DFT results

We ran r2SCAN on Rb₂SF₆ in #7 and found that its ΔE_f is -2.27 eV/atom.